{"compound": "rhombohedral Sr2BiSbO6", "space_group": "R-3", "method": "BEEF-vdW", "remark": "doubtful: the cell and its end members may not have kept one structure", "energy of mixing from SrBiO3 and SrSbO3 in the R-3 structure [meV/atom]": -120.2}